DFT results

Within ωB97M-V//ωB97X-D3(BJ), gaseous RhClI2 (remark: a ground state's spin is unsure) is found to have a multiplicity of the electronic ground state of 1. Within DFT-PBEsol, a stepped Ir(100) surface with a single Sn adatom at a close-packed step is found to have a step-foot site energy referenced to the terrace of -0.183 eV. polar orthorhombic (Pca21) HfO2 with Y on 12.5% of the cation sites and W on 6.25% of the cation sites (stress-free, one quasi-random Hf26Y4W2O64 cell, single domain, axis 1 the long one and 3 along the polarization as counted from fluorite) was studied in DFT-HSE06 (remark: not checked against measurements), where its elastic modulus C44 equals 88 GPa, its elastic modulus C55 equals 69 GPa and its elastic modulus C66 equals 109 GPa. Pb at the coincidence interface of Cu(111) with β-Si3N4(0001) (one solute atom per 0.50 nm², matched at 9:1 surface cells, rotated by 0°, Si3N4 strained by -0.3% and -0.3%) was studied in RPBE (remark: not checked against measurements; an idealized interface, with no sites tried inside the Si3N4), where its ΔE_seg for the most stable segregation site, bulk Cu substitutional reference (negative = attractive) equals -0.82 eV. An O atom (of a hydroxyl; neighbours In at 2.11 Å (which has 5 O), In at 2.28 Å (5 O), In at 2.36 Å (5 O); H at 1.009 Å; 1.01 Å from the defect) at an O vacancy holding two H (charge +2; as one H on metal and a hydroxyl; the missing O was bonded to 3 In; nearest metals In at 1.9 Å, In at 2.3 Å, In at 2.7 Å, Zn at 3.3 Å and Zn at 3.4 Å) in a-InZnO (In:Zn = 1:1) was studied in DFT-r2SCAN (remark: such values missed their lab check; a learned potential made the glass; includes a lasting rearrangement of the glass; the sign means little, as η is near 1), where its ¹⁷O QCC (C_Q) equals 4.07 MHz and its asymmetry parameter of the nuclear quadrupole interaction equals 0.85. the gas-phase dissociative ionization e⁻ + Mg(NMe2) → Mg + NMe2⁺ (rearranged) + 2 e⁻ was studied in B2GP-PLYP-D3(BJ)//ωB97X-D3(BJ) (remark: not checked against measurements), where its thermochemical threshold at 0 K equals 7.04 eV. Al-site Zr in ordered AlSb0.125As0.875 (F-43m) (ordered alloy, 16e, As×4 at 2.48 Å on average) was studied in DD-RSH-CAM (remark: this method missed its lab check on levels), where its zero-phonon transition energy for hole capture by the q = 0 defect equals 1.16 eV, its lattice reorganization energy λ (h⁺ capture, initial q = 0) equals 0.12 eV, its mean energy of the phonons coupled to hole capture by a centre of charge 0 equals 38 meV, its lower-bound Huang-Rhys factor for capture of a hole by the defect with charge 0 equals 3.1, its classical barrier ΔEb for non-radiative hole capture in the 0 charge state equals 2.32 eV and its luminescence band maximum for radiative capture of a hole by the defect with charge 0 equals 1.05 eV. one Re atom on free-standing monolayer 1H-WS2 with two neighbouring empty S columns (where it lands) was studied in r2SCAN+rVV10 (remark: this method missed its lab check), where its out-of-plane distance from the center plane of the sheet equals 1.48 Å.